Calculated properties

[PBEsol] CaZn2AlSi (I-4m2), neutral Zn-on-Al antisite, 25-atom cell, from the pure elements: energy of formation = 0.1 eV